Simulation summary

formula & case & theory & remark & segregation energy ΔE$_{seg}$ from a bulk Rh substitutional site (negative if bound) [eV] \\
\hline
F at the Σ7 (321)[-111] symmetric tilt grain boundary in fcc Rh & substituting for Rh 0.8 Å from the boundary plane, one solute atom per 0.81 nm² & r²SCAN & this method missed its lab check & -1.18 \\